acidic hydrolysis of SiH₂(SiH₃)–F (a cluster model for Si after halogen-based etching) at its Si–F bond by H₃O⁺ in water, explicit solvation by 3 further H2O, 1 mol dm⁻³ etchant, by an associative mechanism by r2SCAN-D4/SMD//B3LYP-D4 (remark: this method missed its lab check; probably too high, as the hydronium must stay beside the bond) -> ΔG‡(25 °C, largest rise from reactants or any earlier minimum) 70.8 kJ mol⁻¹, per-bond log10 TST rate (rate in s⁻¹) for 1 M etchant at T = 25 °C 0.4
free-standing (111) slab of polar orthorhombic (Pca21) Hf₀.₅Zr₀.₅O₂ with 5 cation layers, polar axis: c, ordering: alternate Hf/Zr planes, surface substitution: O → NH, count on each face: 4 per 45 Å² cell by LDA on r2SCAN+rVV10 geometries (remark: not checked against measurements) -> bulk energy difference ΔE, parent phase minus monoclinic (P21/c) phase 43.3 meV per cation
bare β-Si3N4(0001), C atom (bonded to H and 2 C, and to Si of the surface; C-C 1.47 to 1.57 Å, C-surface Si 1.95 Å) of intact adsorbed aniline, coverage 0.67 per nm² by PBEsol ΔSCF on r2SCAN+rVV10 geometries (remark: not checked against measurements; the surface is metastable, as it has a lower form) -> core-level C 1s binding-energy shift (relative to C bonded to H and 2 C in gaseous aniline, 1.39 and 1.39 Å from its heavy neighbours) 0.29 eV
sinoite (Si₂N₂O), (O_N + Hᵢ) complex, charge +1, spin 1/2, about C1 symmetry, nucleus: N with 3 Si at 1.69 to 1.75 Å, 2.53 Å from the atom with the most spin by r2SCAN on HSE06 geometries (remark: this charge is never the stable one; in a test radical the isotropic part was over 25% off the all-electron value) -> isotropic part of the nitrogen-14 hyperfine tensor 8.55 MHz, nitrogen-14 anisotropic hyperfine parameter (A∥ − a)/2 2.35 MHz
the reaction CH3CH2C(O)CHCHCCH* → CH3CHC(O)CHCHCCH* + H* on Mo(110) by rev-vdW-DF2 -> breaking C-H bond distance at the TS 1.47 Å, magnitude of the imaginary frequency at the transition state in the rigid-slab approximation 793 cm⁻¹, net atomic Bader charges summed over the adsorbate in the transition state -2.20 e, ZPE(TS) − ZPE(reactant state) -0.12 eV
hexagonal wurtzite Al₀.₆₇Sc₀.₃₃N with 2.08% anion-site P doping, cell and ions relaxed to zero stress, single Al₃₂Sc₁₆PN₄₇ SQS cell by r2SCAN (remark: the same calculation in r2SCAN+rVV10 missed its lab check) -> squared thickness-mode coupling factor k_t² 17.8 %
hydroxylated ZrO₂(1̄11) in the monoclinic phase, with 4.5 bridging OH/nm², reaction O-H* + Hf(NMe2)4 → O-Hf(NMe2)3* + HNMe2 (Hf(NMe2)4 = tetrakis(dimethylamido)hafnium) at a full inhibitor layer of trimethoxy(propyl)silane (bound by Si(nPr)(OMe)3 + H* → SiC5H13O2* + CH4O; 2.3 per nm²), less one molecule per cell,, surface cell area 1.33 nm², p = 10 Pa by transition-state theory on HSE06-D3(BJ)//r2SCAN+rVV10 (remark: not checked against measurements; with estimated vibrations) -> kB T² d ln k/dT for the reaction from the adsorbed state at 250 °C 0.24 eV, log10 of the surface reaction rate constant relative to the adsorbed state, k in s⁻¹, T = 250 °C 10.8, log10(k_−1/s⁻¹) for the reverse step at 250 °C 6.2, log10 of the reactive sticking coefficient at 250 °C 0.0
bare Cu(111), reaction PhNMe2 → C8H10N* + H* (by C-H scission; PhNMe2 = N,N-dimethylaniline), 0.88 nm² cell, gas at 10 Pa by transition-state theory on rev-vdW-DF2//r2SCAN+rVV10 (remark: this method missed its lab check on sticking probabilities; assumes that the H is carried off) -> log10 of the net rate per site in s⁻¹ at 150 °C, ignoring competing reactions -1.6, log10 of the net rate per site in s⁻¹ at 250 °C, ignoring competing reactions -1.4, log10 of the net rate per site in s⁻¹ at 350 °C, ignoring competing reactions -1.3, log10 of the net rate per site in s⁻¹ at 450 °C, ignoring competing reactions -1.2
a-In-Zn-O (cation ratio In:Zn = 5:1), O atom (bonded to 3 In and 1 Zn at 1.97 to 2.39 Å), sample 1, generated by quenching, no defect introduced by HSE06 on r2SCAN geometries (remark: such values missed their lab check; a learned potential made the glass) -> ¹⁷O quadrupole coupling C_Q (eQV_zz/h) -2.86 MHz
HfF4(100) with one added HfF4 unit, reaction HfCl2* + F* + SiCl4(g) → HfCl3* + SiFCl3(g) at the added Hf atom (originally bonded to 6 F), 1.52 nm² cell by r2SCAN+rVV10 (remark: not checked against measurements) -> reaction energy of ligand uptake -0.24 eV
gaseous Hf(MeCp)2, name: bis(methylcyclopentadienyl)hafnium by ωB97M-V//ωB97X-D3(BJ) (remark: not checked against measurements; a ground state's spin is unsure; more diffuse functions might bind the anion more) -> adiabatic electron affinity (EA_a) 0.10 eV
Si, (In_Si + Sn_Si) complex, spin-1/2 defect with charge 0 in a roughly C_3v configuration by DD-PBE0 on HSE06 geometries -> sum of In atomic spin populations 0.13 electrons, sum of Si atomic spin populations 0.65 electrons, sum of Sn atomic spin populations 0.22 electrons
conversion of W(CO)₆(g) + Si₂H₆(g) into WSi₂(s) + 6 CO(g) + 3 H₂(g) by ωB97M(2) with measured sublimation enthalpies and rev-vdW-DF2's formation energy of the solid (remark: the same calculation in ωB97M-V missed its lab check) -> enthalpy of reaction at 298 K 1.89 eV
bare Ru(0001), TiCl4 adsorbed on a full inhibitor layer of acetic acid (bound by AcOH → C2H3O2* + ½ H2; 7.6 per nm²), 1.57 nm² cell by transition-state theory on r2SCAN+rVV10 (remark: not checked against measurements; the adsorbed precursor is ionized, so this holds only at about one per cell; with estimated vibrations) -> Arrhenius Ea for molecular desorption at 250 °C 0.60 eV, log10(A_des / s⁻¹) for molecular desorption at 250 °C 16.2, lg(k_des/s⁻¹), molecular desorption, T = 150 °C 9.1, lg(k_des/s⁻¹), molecular desorption, T = 250 °C 10.4, lg(k_des/s⁻¹), molecular desorption, T = 350 °C 11.3
monoclinic ZnGaInO₄ in No. 10, (N_O + Si_Ga) complex, Ga and Zn ordered in rows, charge +1, C1 symmetry, local vibrational mode: the highest of 4, mainly a stretch of O-Si by PBEsol at r2SCAN's lattice (remark: its lab check passed, but had no case like this) -> harmonic wavenumber 834 cm⁻¹
gas-phase reaction PH2(OtBu) → PH + tBuOH by CCSD(T)//PBE0-D3(BJ) (remark: not checked against measurements; the products need a change of spin) -> single-step barrier height in enthalpy at 298 K 257.6 kJ mol⁻¹
an isolated pair of neutral Na and As atoms, lowest electronic state found, head-on collision, by centre-of-mass energy by scalar-relativistic CCSD(T) (remark: not checked against measurements) -> r_min at 1 eV 2.014 Å, r_min at 3 eV 1.815 Å, r_min at 10 eV 1.474 Å, r_min at 30 eV 1.160 Å, r_min at 100 eV 0.885 Å, r_min at 300 eV 0.672 Å
amorphous SiC:H with a hydrogen content of 42 at.% (simulation cell Si₄₀C₄₄H₆₀), one Xe atom, most favorable site in one cell, center to nearest glass atom 2.87 Å before insertion, shortest contact after insertion 2.90 Å for Xe–H by PBE0-D3(BJ) on r2SCAN+rVV10 geometries (remark: not checked against measurements; the glass is a bond-switching model) -> solution energy (relative to the free gas, negative if bound) -0.47 eV
Si0.5Ge0.5(100)-(2×1), with one H on each dimer atom, etch step (*Ge)2(*SiH)GeH + H2O2(g) → (*Ge)(*SiH)GeH(OH) + *Ge(OH) (H2O2 breaking the Ge-Ge back bond), 1.22 nm² cell by HSE06-D3(BJ)//r2SCAN+rVV10 (remark: r2SCAN+rVV10 missed its lab check on barriers; a higher saddle may lie on the way; a lower path may exist; a structure isn't fully relaxed; its electronic state is in doubt; one random arrangement of the alloy; other bonds change too; the etchant has already bound at the start; the saddle may be that of another motion) -> activation energy from an intermediate 4.20 eV, TS energy relative to separated reactants 0.79 eV
Hf(NH₂)Cl* dissociation into HfCl* and NH₂* on the Hf/N-terminated HfN(100) surface by rev-vdW-DF2 (remark: this method missed its lab check; the program warned about an electronic state) -> activation energy from the adsorbed reactant 1.55 eV
pristine GaN(101̄0), F atom (bonded to Ga of the surface) of reacted HF (split into F (on Ga) and H (on N)), surface concentration Γ = 1.01 nm⁻² by r2SCAN ΔSCF on r2SCAN+rVV10 geometries (remark: not checked against measurements; other products may be lower) -> F 1s BE shift (reference: F attached to H in HF vapor) -5.64 eV, initial-state term of ΔEB(F 1s) relative to F attached to H in HF gas -2.02 eV, F 1s BE shift due to final-state effects, referenced to F bound to H in HF vapor -3.62 eV
gas-phase dissociative ionization e⁻ + MgEtCl → MgCl⁺ + C2H5 + 2 e⁻ by ωB97M-V//ωB97X-D3(BJ) (remark: not checked against measurements) -> thermochemical threshold at 0 K 10.11 eV
amorphous In-Ga-Zn oxide (In:Ga:Zn = 2:3:1), O atom (bonded to 2 Ga and 1 Zn; 3.41 Å from the defect) at an O vacancy (charge +2; the missing O was bonded to 2 Ga and 1 Zn; nearest metals Zn at 1.6 Å, Ga at 2.4 Å, Ga at 2.7 Å, Zn at 3.5 Å and Ga at 3.5 Å) by r2SCAN (remark: not checked against measurements; a learned potential made the glass; without the cell's charged background, about 0.2 eV higher per unit of positive charge; with the core hole its sign may differ) -> O 1s binding energy shift without final-state effects, relative to the O average in the defect-free film 0.23 eV, initial-state contribution to the O 1s binding energy shift, referenced to the same atom with no defect present 0.38 eV
(101)-oriented alpha-cristobalite SiO₂ with 4.9 Q3 Si-OH surface sites per nm², cell's unreacted O-H bonds (5, held in place) around the step O-H* + Ru(EtCp)(dmpd) → O-Ru(EtCp)* + Hdmpd (dmpd = 2,4-dimethylpentadienyl), cell area 1.6 nm² by PBEsol Born charges (remark: not checked against measurements; the product may have lower forms; rough, from few k-points) -> total IR intensity of their stretching modes after the reaction step (electric field normal to the surface) 22 km/mol
cubic AlRh in No. 221, site-exchange disorder, chemical long-range order 0.75 on a scale from 0 for random to 1 for ordered by r2SCAN on PBEsol geometries -> density of states at the Fermi level 0.38 states/(eV atom), energy per atom relative to the perfect crystal 0.254 eV atom⁻¹
reaction Mo((CH3)3CN)2(N(CH3)2)(NH3)* → Mo((CH3)3CN)2(N(CH3)2)* + NH3* on Mo/N-terminated β-Mo2N(001) by r2SCAN+rVV10//rev-vdW-DF2 (remark: the same calculation in rev-vdW-DF2 missed its lab check; the program warned about an electronic state; the barrier may be too low, as DFT didn't follow the whole path) -> activation energy from the adsorbed reactant 0.09 eV
In-Ga-Zn oxide (amorphous, 2:1:3 metal atomic ratio), In atom (neighbours O at 2.03, 2.17, 2.17, 2.22, 2.24 and 2.39 Å; nearest metal Zn at 2.89 Å), sample 2, generated by quenching, no defect introduced by HSE06 ΔSCF on r2SCAN geometries (remark: not checked against measurements; a learned potential made the glass) -> In 3d BE shift vs. mean In BE of the defect-free film 0.28 eV
an isolated pair of neutral Ti and Ta atoms, lowest electronic state found, relative to the separate atoms by scalar-relativistic r2SCAN (remark: not checked against measurements; r2SCAN's free Ti atom has a configuration that isn't the lowest in CCSD(T); lacks spin-orbit coupling, which matters here) -> interaction energy at a separation of 1.6 Å 2.184 eV, interaction energy at a separation of 1.8 Å -1.693 eV, interaction energy at a separation of 2 Å -2.527 eV
amorphous In-Zn oxide (In:Zn = 2:1), O atom (neighbours In at 2.10 Å (which has 6 O), In at 2.10 Å (6 O), Zn at 2.14 Å (5 O), In at 2.18 Å (4 O); 2.84 Å from the defect) at an O vacancy holding one H (charge 0; as H on metal; the missing O was bonded to 2 In and 1 Zn; nearest metals In at 2.0 Å, In at 2.0 Å, Zn at 3.0 Å, Zn at 3.3 Å and In at 3.7 Å) by LAK on r2SCAN geometries (remark: not checked against measurements; a learned potential made the glass; it may ionize in a larger cell; this form is never the stable one in HSE06) -> ¹⁷O isotropic hfcc -77.0 MHz, ¹⁷O hyperfine principal value (smallest in magnitude) -64.0 MHz, ¹⁷O HFC tensor principal value of intermediate magnitude -64.0 MHz, largest-magnitude ¹⁷O A-tensor principal component -103 MHz
dissociation of InF₂ into InF and F in the gas phase by B2GP-PLYP-D3(BJ)//ωB97X-D3(BJ) (remark: not checked against measurements) -> bond dissociation energy at 0 K 2.46 eV
an isolated pair of neutral C and Mn atoms, lowest electronic state found, relative to the separate atoms by scalar-relativistic ωB97M-V (remark: not checked against measurements) -> interaction energy at a separation of 1.4 Å -1.628 eV
SbBr₂ + Cl⁺ dissociation channel of isolated SbClBr₂⁺ by ωB97M-V//ωB97X-D3(BJ) (remark: not checked against measurements) -> E_diss at 0 K 6.30 eV